Simulation summary

Si0.5Ge0.5(100) surface with OH on the Si atom and H on the Ge atom of every dimer, on alternating sides of the dimer row, etch step (*Ge)2(*GeH)Si(OH) + H2O(g) + H2O(g) → (*Ge)(*GeH)Si(OH)2 + *GeH + H2O(g) (H2O breaking the Si-Ge back bond, with a second H2O as the proton's relay), Si site with initial bond lengths Si-O 1.66 Å and Si-Ge 2.39, 2.39, 2.46 Å, breaking the 2.39 Å bond, 1.22 nm² cell by r²SCAN+rVV10 (remark: its k-points omit Γ, so the gap may be too wide; one random arrangement of the alloy) → E_LUMO of the reacted slab (E_vac = 0, any gas product removed) -3.01 eV
β-Si3N4(0001) with respective NH2 and NH surface densities of 6.0 and 6.0 nm⁻², reaction N-Ta(NMe2)4* + N2H4 → N-Ta(NMe2)3(NHNH2)* + HNMe2 (co-reactant's ligand exchange; following N-H* + Ta(NMe2)5 → N-Ta(NMe2)4* + HNMe2; the grafted Ta is bonded to one NH of the surface), A_cell = 1.50 nm² by HSE06-D3(BJ)//r²SCAN+rVV10 → post-reaction slab LUMO (vs. vacuum, any volatile product removed) -0.72 eV